DFT results

RPBE at r²SCAN's lattice predicts that the C_{i} defect in c-elemental silicon (q = -1, point group Cs) has a mean distance from C to 3 Si neighbours (for the defect's C, 64-site cell, one k-point) of 1.796 Å.